[r²SCAN] Ni4Pd3Cu in P4mm: V/N = 12.4 Å³ per atom
[r²SCAN] Fe2Ga3Al5 in Fmm2: V/N = 15.4 Å³ per atom
[r²SCAN] Sc3NbN4 in P2/c: crystallographic density Dx = 5.32 g cm⁻³, energy above the convex hull of competing phases = 49 meV per atom, energy of cohesion = 6.69 eV per atom, D(EF) = 0.27 per eV per atom
[r2SCAN+U] Fe4Mo2O9 in P-1: energy lowering from the trial's own spin structure to the most stable one found, whether collinear or non-collinear = 10.0 meV per magnetic atom, energy gain of noncollinear order at fixed geometry = 6.9 meV per magnetic atom, noncollinear stabilization energy relative to the most stable collinear configuration = 10.0 meV per magnetic atom, stabilization energy of the lowest collinear or noncollinear state relative to the ferromagnet = 263 meV per magnetic atom
[r2SCAN+rVV10] LiCuTe (110) surface in F-43m: IP = 4.15 eV
[r2SCAN+rVV10] Mg4HgO5 in C2/m: crystallographic density Dx = 5.93 g cm⁻³, energy above the convex hull of competing phases = 22 meV per atom, energy of cohesion = 4.71 eV per atom
[r²SCAN] Rb3AsTeS3 in Pnma: E_f = -0.94 eV per atom
[r²SCAN] Cs4AuInSn3 (010) surface in P1: E_surf = 0.08 J m-2
[r2SCAN+rVV10] Ti2Ni3Bi3 in P21/m: V/N = 19.6 Å³ per atom
[r2SCAN+rVV10] Zr3O7 in C2/m: theoretical smallest direct gap = 3.06 eV
[r²SCAN] Ni2Cu3 in P-3m1 (remark: the magnetic order is undecided): net spin moment = 0.00 μB/atom
[r2SCAN+rVV10] GeNb2O7 in P21/c: crystallographic density Dx = 5.58 g cm⁻³, energy above the convex hull of competing phases = 32 meV per atom, energy of cohesion = 6.35 eV per atom
[r²SCAN] NbFeB2 in Pnma: crystallographic density Dx = 7.00 g cm⁻³, energy above the convex hull of competing phases = 172 meV per atom, energy of cohesion = 6.30 eV per atom, D(EF) = 0.39 per eV per atom
[r²SCAN] CsKCoH3 in P-1: crystallographic density Dx = 2.36 g cm⁻³, energy above the convex hull of competing phases = 67 meV per atom, energy of cohesion = 2.40 eV per atom, D(EF) = 0.16 per eV per atom
[rev-vdW-DF2] In3Te4Br in C2: V/N = 36.4 Å³ per atom
[r²SCAN] Ba3WO6 in Fm-3m: E_f = -2.83 eV per atom
[derived from the RPA on formation and cohesion (on r2SCAN's orbitals)] tetragonal ZrAl3: mass-specific heat of formation −ΔHf/m from the RPA = 1.165 kJ/g
[r2SCAN+rVV10] CrRuTe3 in P2/c (remark: the magnetic order is undecided): net spin moment = 0.60 μB/atom
[r²SCAN] Zn3WO6 in Pbca: crystallographic density Dx = 6.98 g cm⁻³, energy above the convex hull of competing phases = 46 meV per atom, energy of cohesion = 4.84 eV per atom
[r2SCAN+rVV10] Sc2SiSe5 in C2/m: theoretical smallest direct gap = 1.05 eV
[r2SCAN+rVV10] LaAu3S3 in Fddd: V/N = 24.3 Å³ per atom
[r²SCAN] Ti2Mn3CoGa2 in Pn-3m: E_f = -0.29 eV per atom
[r²SCAN] CrAgIn8 in R-3m: crystallographic density Dx = 6.44 g cm⁻³, energy above the convex hull of competing phases = 187 meV per atom, energy of cohesion = 2.39 eV per atom, D(EF) = 0.35 per eV per atom
[r²SCAN] Eu2Y2Se5 in C2/m: V/N = 29.6 Å³ per atom